Computed values

With r2SCAN, we obtain for Ti8C2N3 in #12 (at 12 GPa) a mean atomic volume of 11.2 Å³ per atom.